Simulation summary

Task: estimate the PBEsol+SOC result for Co2MnFe in P4/mmm, no. 123.
Answer: net magnetization 2.23 Bohr magnetons per atom

Task: estimate the r2SCAN result for TaNbAs4 in Cm (+3% uniaxial strain along [001]).
Answer: volume 18.5 Å³/atom

Task: estimate the AM05 result for HfZr2Ru3 in P4/mmm, no. 123 (ε_[001] = -1.5%, uniaxial).
Answer: volume 16.6 Å³/atom

Q: What does optB88-vdW give for TiNbVW in F-43m, no. 216 ((001) biaxial strain, ε = +0.75%)?
A: The calculated band gap is 0.00 eV.

Q: What does PBEsol give for ordered Zn2Sn0.5Ge0.5O4 in F-43m, no. 216?
A: The VRH shear modulus G is 53.05 GPa, the VRH-averaged elastic modulus E is 144.4 GPa, the elastic modulus C11 is 219.3 GPa, the elastic modulus C12 is 150.5 GPa and the elastic modulus C44 is 70.94 GPa.

Q: What does AM05 give for TiCuAl2 in P4mm, no. 99?
A: The DOS within ~0.2 eV of EF is 0.679 states/eV per atom and the average Fermi velocity is 3.722 10⁵ m/s.

Q: What does r2SCAN give for calcium acetylide-III?
A: The lowest ω_opt(Γ) (< 0 if imaginary) is 95.26 cm^-1, the ⟨ε∞⟩ is 3.669 and the mean long-wavelength refractive index is 1.915.
In experiments on CaC2 (phase not stated), the refractive index is 1.75 (at 589 nm, tetragonal form).

Task: estimate the optB88-vdW result for FrMgI3 in P63/mmc, no. 194.
Answer: formation energy -1.64 eV atom⁻¹

Task: estimate the r2SCAN result for ordered Cs0.5K0.5GaS2 in I422, no. 97.
Answer: density ρ 3.511 g/cm³, ⟨dNN⟩ 2.532 Å, a-axis length 8.090 Å, c-axis lattice parameter 6.355 Å, average distance between K and its 10 nearest neighbours 3.416 Å and average distance between Cs and its 10 nearest neighbours 3.416 Å

Task: estimate the r2SCAN-L result for AgZrSe2 in P-3m1, no. 164.
Answer: DOS within ~0.2 eV of EF 0.482 states/eV per atom and average Fermi velocity 4.409 10⁵ m/s

Q: What does r2SCAN+D3(BJ)+SOC give for ZnTlF6 in P-1, no. 2 (fixed HgTlF6 cell)?
A: The DOS within ~0.2 eV of EF is 0.556 states/eV per atom.

Q: What does PBEsol give for ordered Zn0.2Cd0.8S0.2Se0.8 in Imm2, no. 44 (shear strain of +1.5% between the [100] and [010] directions)?
A: The E_strain is 0.194 meV per atom and the stress in shear is 0.159 GPa.

Q: What does PBEsol give for ordered Hg0.5Mg0.5Se0.75Te0.25 in P-4m2, no. 115 ((100) biaxial strain, ε = +1.6%) (remark: doubtful: differences from other cells or methods may come from unequal k-meshes, smearings or other settings; without LO-TO splitting)?
A: The top zone-centre optical mode is 284 cm^-1.

Task: estimate the r2SCAN result for MgGa2HfO6 in R3, no. 146.
Answer: volume 10.5 Å³/atom

Q: What does LDA give for KNaSe in P4/nmm, no. 129 (remark: doubtful)?
A: The hole effective mass (harmonic mean over directions) is 1.153 m_0.

Task: estimate the PBEsol result for La2SeSPo in Cm, no. 8.
Answer: ⟨ε∞⟩ 8.600 and mean long-wavelength refractive index 2.933

Q: What does r2SCAN give for alpha-MgH2 in P42/mnm (at 3 GPa)?
A: The volume strain εV is -5.045 %.

Q: What does r2SCAN give for Lu3O4Br in P4/mmm, no. 123?
A: The volume is 16.2 Å³/atom.

Q: What does HSE06 give for HgMg2SSe2 in P3m1?
A: The electron effective mass m* is 0.15 m_0.

Task: estimate the MACE-MPA-0 (machine-learned potential) result for Mg3La3Sc3Cd2In in Imm2, no. 44.
Answer: volume 26.7 Å³/atom

Task: estimate the r2SCAN result for cubic antiperovskite Ca3GeO in Pm-3m, no. 221 (+1.5% axial strain along [001] at fixed cross-section).
Answer: E_strain 1.988 meV per atom and σ (uniaxial, tension positive) 1.990 GPa

Q: What does PBEsol give for AgSc2AsSe2 in I-4m2 (remark: doubtful)?
A: The ⟨ε∞⟩ is 8.050 and the mean long-wavelength refractive index is 2.837.

Q: What does r2SCAN give for Pd2NiIn4 in R-3m, no. 166 (fixed Pd2NiSn4 cell)?
A: The lowest ω_opt(Γ) (< 0 if imaginary) is 71.76 cm^-1.

Task: estimate the PBEsol result for MgZrMn4 in F-43m, no. 216.
Answer: B0 196 GPa